Computed values

In5AlP6 (Pm), +1% biaxial strain in the (001) plane, other dimensions held; DFT-PBE; calculated band gap 0.67 eV